formula	space group	system	functional	remark	result
zinc-blende Si0.5Ge0.5	-	Sn atom occupying a Ge lattice site adjacent to a Si-site vacancy, an ordered alloy, charge +1, spin 1/2, about Cs symmetry, nucleus: Si with 4 Ge at 2.39 to 2.42 Å, 6.01 Å from the atom with the most spin, mean of 2 alike	r²SCAN on HSE06 geometries	sensitive to the k-mesh	net spin on the atom (in its Voronoi cell) 0.020 electrons
3C-SiC	F-43m	Cr on Si's site, 3C polytype, charge +1, spin 1/2, about D2d symmetry, nucleus: Si with 4 C at 1.88 to 1.92 Å, 3.09 Å from the atom with the most spin, mean of 4 alike	r²SCAN on HSE06 geometries	-	net spin on the atom (in its Voronoi cell) -0.003 electrons
hafnon (hafnium orthosilicate)	-	Al atom occupying a Si lattice site adjacent to a H interstitial, charge +1, spin 1/2, about C1 symmetry, nucleus: Hf with 8 O at 2.05 to 2.31 Å, 2.2 Å from the atom with the most spin	PBEsol on HSE06 geometries	-	net spin on the atom (in its Voronoi cell) -0.007 electrons
ordered Hf0.5Zr0.5O2	Pc, #7	La atom occupying a Zr lattice site adjacent to a W atom occupying a Hf lattice site, polar orthorhombic phase, Hf and Zr in alternate (001) planes, charge -3, spin 1, about C1 symmetry, nucleus: La with 8 O at 2.22 to 2.65 Å, part of the defect, 3.66 Å from the atom with the most spin	DD-PBE0 on HSE06 geometries	-	net spin on the atom (in its Voronoi cell) 0.009 electrons
monoclinic hafnia	P2_1/c, #14	Lu atom occupying a Hf lattice site adjacent to a Ti atom occupying a Hf lattice site, charge 0, spin 1/2, about C1 symmetry, nucleus: Lu with 7 O at 2.14 to 2.33 Å, part of the defect, 3.91 Å from the atom with the most spin	PBEsol on HSE06 geometries	-	net spin on the atom (in its Voronoi cell) 0.003 electrons
rutile stannic oxide	P4_2/mnm, #136	Ta atom occupying a Sn lattice site adjacent to a Sn-site vacancy, charge -2, spin 1/2, about C1 symmetry, nucleus: Sn with 6 O at 2.06 to 2.08 Å, 3.57 Å from the atom with the most spin	DD-PBE0 on HSE06 geometries	-	net spin on the atom (in its Voronoi cell) -0.001 electrons
3C-gallium(III) phosphide	-	Mg atom occupying a Ga lattice site adjacent to a P-site vacancy, charge -1, spin 1/2, about Cs symmetry, nucleus: Ga with 4 P at 2.35 to 2.36 Å, 3.95 Å from the atom with the most spin, mean of 2 alike	r²SCAN on HSE06 geometries	-	net spin on the atom (in its Voronoi cell) 0.024 electrons
silicon-I	-	substitutional Ga adjacent to a Cr interstitial, charge 0, spin 5/2, about C3v symmetry, nucleus: Cr with 9 Si at 2.50 to 2.76 Å and 1 Ga at 2.51 Å, part of the defect and with the most spin	PBEsol on HSE06 geometries	-	net spin on the atom (in its Voronoi cell) 3.260 electrons
rutile TiO2	P42/mnm	Rh on Ti's site, charge +2, spin 3/2, about C2 symmetry, nucleus: Rh with 6 O at 1.82 to 1.97 Å, part of the defect and with the most spin	r²SCAN on HSE06 geometries	the ground state is unsure	net spin on the atom (in its Voronoi cell) 1.281 electrons
monoclinic zirconium dioxide	P2_1/c, #14	Co atom occupying a Zr lattice site, charge +2, spin 5/2, about C1 symmetry, nucleus: Co with 6 O at 1.73 to 2.18 Å, part of the defect and with the most spin	hybrid DFT (HSE06)	a lower, rearranged state exists; the ground state is unsure	net spin on the atom (in its Voronoi cell) 2.567 electrons; net s spin on the atom (in its PAW sphere) 0.016 electrons; net p spin on the atom (in its PAW sphere) 0.015 electrons; net d spin on the atom (in its PAW sphere) 2.503 electrons
diamond-cubic Ge	Fd-3m	interstitial H, at the measured lattice, charge 0, spin 1/2, about D3d symmetry, nucleus: Ge with 4 Ge at 2.45 Å, 9.24 Å from the atom with the most spin, mean of 6 alike	r²SCAN on HSE06 geometries	this charge is never the stable one; probably depends on the cell's size	net spin on the atom (in its Voronoi cell) 0.002 electrons
β-silicon nitride	-	Mg atom occupying a Si lattice site adjacent to Si on the N site, charge -2, spin 1/2, on the N site with 3 Si at a mean 1.74 Å, about Cs symmetry, nucleus: Si with 4 N at 1.75 to 1.76 Å, 2.83 Å from the atom with the most spin	r²SCAN on HSE06 geometries	-	net spin on the atom (in its Voronoi cell) 0.028 electrons
beta-Ga2O3	C2/m	Ti on Ga's site next to interstitial O, charge 0, spin 1/2, on the Ga site with 6 O at a mean 2.00 Å, about C1 symmetry, nucleus: Ti with 7 O at 1.92 to 2.22 Å, part of the defect, 1.93 Å from the atom with the most spin	hybrid DFT (HSE06)	this charge is never the stable one	net spin on the atom (in its Voronoi cell) -0.027 electrons; net s spin on the atom (in its PAW sphere) -0.002 electrons; net p spin on the atom (in its PAW sphere) -0.002 electrons; net d spin on the atom (in its PAW sphere) -0.026 electrons
InGaZnO4	P2/m	W on In's site next to interstitial F, Ga and Zn ordered in rows, charge +1, spin 1/2, on the In site with 6 O at a mean 2.19 Å, about Cs symmetry, nucleus: W with 6 O at 1.74 to 2.08 Å, part of the defect and with the most spin	PBEsol on HSE06 geometries	sensitive to the k-mesh	net spin on the atom (in its Voronoi cell) 0.635 electrons
alpha-quartz silicon dioxide	P3_221, #154	Te atom occupying an O lattice site, charge +1, spin 1/2, about C1 symmetry, nucleus: Te with 2 Si at 2.45 to 2.47 Å, part of the defect and with the most spin	PBEsol on HSE06 geometries	-	net spin on the atom (in its Voronoi cell) 0.708 electrons
hexagonal lanthana	-	Al atom occupying a La lattice site adjacent to a N atom occupying an O lattice site, charge 0, spin 1/2, on the O site with 6 La at a mean 2.73 Å, about Cs symmetry, nucleus: La with 6 O at 2.36 to 2.85 Å and 1 N at 2.75 Å, 2.75 Å from the atom with the most spin, mean of 2 alike	hybrid DFT (HSE06)	this charge is never the stable one	net spin on the atom (in its Voronoi cell) -0.003 electrons; net d spin on the atom (in its PAW sphere) -0.002 electrons
w-aluminum nitride	-	Mo atom occupying an Al lattice site, charge 0, spin 1/2, about Cs symmetry, nucleus: Mo with 5 N at 1.98 to 2.63 Å, part of the defect and with the most spin	DD-PBE0 on HSE06 geometries	the ground state is unsure	net spin on the atom (in its Voronoi cell) 0.791 electrons
C	Fd-3m	Mg on C's site next to O on C's site, charge +1, spin 3/2, about Cs symmetry, nucleus: C with 4 C at 1.53 to 1.55 Å, 2.33 Å from the atom with the most spin, mean of 2 alike	r²SCAN on HSE06 geometries	the ground state is unsure	net spin on the atom (in its Voronoi cell) 0.044 electrons
zircon (ZrSiO4)	-	F atom occupying an O lattice site adjacent to a La atom occupying a Zr lattice site, charge +1, spin 1/2, about C1 symmetry, nucleus: Si with 4 O at 1.60 to 1.65 Å, 1.65 Å from the atom with the most spin	r²SCAN on HSE06 geometries	the defect's images may have set the spin's place	net spin on the atom (in its Voronoi cell) -0.009 electrons
hexagonal gallium(III) nitride	-	W interstitial, charge +2, spin 1, about Cs symmetry, nucleus: Ga with 4 N at 1.91 to 2.00 Å, 2.86 Å from the atom with the most spin	r²SCAN on HSE06 geometries	-	net spin on the atom (in its Voronoi cell) 0.016 electrons
Si2N2O (disilicon dinitride oxide)	Cmc2_1, #36	B atom occupying a Si lattice site adjacent to O on the N site, charge -1, spin 1/2, about C1 symmetry, nucleus: Si with 1 O at 1.61 Å and 3 N at 1.73 to 1.74 Å, 2.74 Å from the atom with the most spin	DD-PBE0 on HSE06 geometries	this charge is never the stable one	net spin on the atom (in its Voronoi cell) 0.003 electrons